Calculated properties

AgBaSi6 [P4/mmm, tetragonal] was studied in HSE06 hybrid DFT, where its formation energy per atom equals 0.17 eV atom⁻¹.

Within r²SCAN+rVV10, ordered LuI0.5Cl0.5Br2 [P1, triclinic] (remark: doubtful: it includes the strain energy of another functional's geometry) is found to have a formation energy per atom of -2.26 eV atom⁻¹.

Within r²SCAN+rVV10, AlAgMg2Te4 [I-42m, tetragonal] is found to have a formation energy per atom of -0.71 eV atom⁻¹.

Within r2SCAN meta-GGA, In3BNP3 [Cm, monoclinic] is found to have a formation energy per atom of -0.04 eV atom⁻¹.

Experimentally, Cu2GeSe3 (Imm2) has a formation enthalpy of -173.9 kJ/mol, or -0.3004 eV/atom (298 K, EMF). Within mBEEF, orthorhombic Cu2GeSe3 [Imm2] (remark: doubtful: it includes the strain energy of another functional's geometry) is found to have a formation energy per atom of -0.23 eV atom⁻¹.

MgPd2Ga [Fm-3m] was studied in r²SCAN-L, where its formation energy per atom equals -0.66 eV atom⁻¹.

InMgZr2 [Cmmm, orthorhombic] was studied in DFT (PBEsol), where its formation energy per atom equals -0.19 eV atom⁻¹.

TiSiC2 [R3m, rhombohedral] was studied in PET-OMat-S (machine-learned potential), where its formation energy per atom equals -0.07 eV atom⁻¹.